Simulation summary

Compound & Symmetry & System & Method & Remark & Result \\
\hline
Ca8As4BrClI2 & P2/m & - & DFT-HSE06 & - & ΔE$_{f}$ -1.66 eV atom⁻¹ \\
BeCdZnTe$_{3}$ & P3m1 & (11$\bar{2}$0)-oriented surface, slab thickness = 8.5 Å & mBEEF & doubtful: it includes the strain energy of another functional's geometry & surface energy per unit area 0.18 J/m^2 \\
GeAs$_{2}$Te$_{4}$ & R$\bar{3}$m & - & DFT-r2SCAN & - & calculated band-gap energy 0.25 eV \\
InGaAlP$_{3}$ & P2$_{1}$ & neutral missing P atom (v$_{\mathrm{P}}$) (next to 1 Al, 2 Ga and 1 In), periodic cell with 24 atoms & DFT-HSE06 & doubtful: a hybrid seldom loses a moment, so this one has probably kept a false state from its start & calculated largest energy gap near the Fermi level 1.235 eV; calculated energy separation between the highest filled and lowest empty states 0.000 eV; net spin magnetisation per cell 0.000 μ_B; maximum site-projected spin moment 0.000 μ_B \\
TaNb4Se2S2 & C2/m & (001) surface, 6.9 Å film & DFT-r2SCAN & - & work function φ 3.55 eV \\
Ca$_{3}$PtAl$_{3}$Sn$_{2}$ & P$\bar{6}$2m & (10$\bar{1}$0)-oriented surface, slab thickness = 12.5 Å & DFT (LDA) & - & work function φ 3.48 eV \\
BaPt$_{2}$InSn & P$\bar{1}$ & neutral C interstitial (C$_{\mathrm{i}}$), 30-atom supercell, referenced to the pure elements & MACE-MPA-0 (machine-learned potential) & - & formation energy E$_{f}$ 2.24 eV \\
KInO$_{2}$ & R$\bar{3}$m & neutral missing K atom (v$_{\mathrm{K}}$), periodic cell with 28 atoms & DFT-r2SCAN & - & net spin magnetisation per cell 1 μ_B; maximum site-projected spin moment 0.104 μ_B \\
CaMg$_{3}$ & P6$_{3}$/mmc & (10$\bar{1}$1)-oriented surface, slab thickness = 11.8 Å & DFT (LDA) & doubtful: it includes the strain energy of another functional's geometry & surface energy per unit area 0.75 J/m^2 \\
CuIn$_{4}$MnSe$_{8}$ & R3m & neutral missing In atom (v$_{\mathrm{In}}$) (4-fold site), periodic cell with 28 atoms & DFT-r2SCAN & - & average DOS within approximately ±0.4 eV of the Fermi level 0.490 states/eV per atom; spin polarisation in the vicinity of the Fermi level 28.97 %; net spin magnetisation per cell 5.247 μ_B; maximum site-projected spin moment 4.035 μ_B \\
RuNi$_{2}$Cu$_{2}$ & R$\bar{3}$m & (10$\bar{1}$1)-oriented surface, slab thickness = 8.8 Å & r2SCAN+rVV10 & - & work function φ 4.78 eV \\
SrRuIr$_{2}$Ga$_{4}$ & R$\bar{3}$m & Ru-site Cu (Cu$_{\mathrm{Ru}}$), 1 in every 4 substituted & r2SCAN+rVV10 & - & ΔE$_{sub}$ 0.48 eV \\
lanthanum orthoantimonate (LaSbO$_{4}$) & C2/c & - & r2SCAN+D4 & - & ΔE$_{f}$ -2.59 eV atom⁻¹ \\
BaCuCoF6 & C2 & (100) surface, 8.4 Å film & HISS & - & calculated band-gap energy 2.73 eV \\
Sc$_{2}$Mn$_{2}$Ga$_{2}$C & C2/m & (1 0 0)-oriented surface, slab thickness = 8.7 Å & DFT-r2SCAN & - & average DOS within approximately ±0.2 eV of the Fermi level 0.540 states/eV per atom; spin polarisation in the vicinity of the Fermi level 9.41 %; maximum site-projected spin moment 3.655 μ_B \\
SnSi$_{7}$C$_{2}$Ge$_{6}$ & Imm2 & neutral Cu interstitial (Cu$_{\mathrm{i}}$), periodic cell with 32 atoms & N12 & - & average DOS within approximately ±0.4 eV of the Fermi level 0.203 states/eV per atom \\
RuNi6Cu & P4/mmm & - & DFT-PBEsol & - & average DOS within approximately ±0.4 eV of the Fermi level 1.570 states/eV per atom; spin polarisation in the vicinity of the Fermi level -6.47 %; maximum site-projected spin moment 0.219 μ_B \\
HfSSe & P3m1 & neutral S interstitial (S$_{\mathrm{i}}$), periodic cell with 45 atoms & r2SCAN+D3(BJ) & - & maximum displacement of a host atom from its unrelaxed position 1.056 Å \\
Sr$_{2}$Pd$_{4}$CuSi$_{3}$ & P$\bar{4}$m2 & Si-site Ga (Ga$_{\mathrm{Si}}$) (4-fold site), 1 in every 12 substituted & DFT-r2SCAN & - & average DOS within approximately ±0.4 eV of the Fermi level 0.479 states/eV per atom \\
MgLaRhSi$_{2}$ & I$\bar{4}$m2 & (1 0 0)-oriented surface, slab thickness = 10.3 Å & DFT-PBEsol & - & average DOS within approximately ±0.2 eV of the Fermi level 0.624 states/eV per atom \\
WMoGe$_{4}$ & Cmmm & neutral missing W atom (v$_{\mathrm{W}}$), periodic cell with 36 atoms & DFT-HSE06 & - & average DOS within approximately ±0.4 eV of the Fermi level 0.130 states/eV per atom \\
KSnF3 & P21/m & Na substituting for K, 1 in 6 & optB86b-vdW & doubtful: it includes the strain energy of another functional's geometry & ΔE$_{sub}$ 0.41 eV \\
Ga$_{6}$AlP$_{6}$As & R3m & - & B3PW91 & - & calculated largest energy gap near the Fermi level 2.446 eV; calculated energy separation between the highest filled and lowest empty states 2.446 eV \\
Sr$_{2}$Zn$_{4}$AlGe$_{3}$ & P$\bar{4}$m2 & neutral B interstitial (B$_{\mathrm{i}}$), periodic cell with 30 atoms & DFT-PBEsol & - & average DOS within approximately ±0.4 eV of the Fermi level 0.237 states/eV per atom \\